- Si dangling bond back-bonded to two Si and one O near the interface of the HfO₂/SiO₂/Si(001) stack, 0.6 Å into the Si from interface 1, the upper (001) face of Si against SiO2, total charge 0, reaction: Si-H + H2O → Si-OH + H2: DFT-HSE06 (remark: one path at one site in one model; the products have a lower arrangement; not checked against measurements) energy of the final state relative to the neutral passivated site alone and H2O in the gas 0.39 eV
- C DB (C3≡C•, central C on a top-layer Si site) near the SiO₂/4H-SiC interface (polar faces, model 4), 0.9 Å into the 4H-SiC from interface 1, the Si face, (0001), of 4H-SiC against SiO2, total charge 0, reaction: C-H + H2O → C-OH + H2: DFT-r2SCAN (remark: one path at one site in one model; the products have a lower arrangement; not checked against measurements) energy of the final state relative to the neutral passivated site alone and H2O in the gas 2.97 eV
- Ga dangling bond back-bonded to three N atoms near the interface of SiO₂ on the polar faces of GaN, 0.7 Å into the GaN from interface 1, the Ga face, (0001), of GaN against SiO2, total charge 0, reaction: Ga-H + H2O → Ga-OH + H2: RPBE (remark: one path at one site in one model; an end point may not be fully relaxed; the path dips below its end; not checked against measurements) energy of the final state relative to the neutral passivated site alone and H2O in the gas 1.15 eV
- threefold-coordinated Si atom bonded to two N and one O, close to the Si₂N₂O/Si(001) interface, 3.4 Å into the amorphous Si2N2O from interface 2, total charge 0, reaction: Si-F + H2O → Si-OH + HF: HISS (remark: one path at one site in one model; the end differs between HSE06 and r2SCAN; not checked against measurements) energy of the final state relative to the neutral passivated site alone and H2O in the gas 0.69 eV
- near-interface trivalent silicon (two Si back bonds, one O back bond), SiO₂ on Si(001), 1.2 Å into the Si from interface 1, total charge 0, reaction: Si-H + H2O → Si-OH + H2: HISS (remark: one path at one site in one model; the products have a lower arrangement; not checked against measurements) energy of the final state relative to the neutral passivated site alone and H2O in the gas -0.17 eV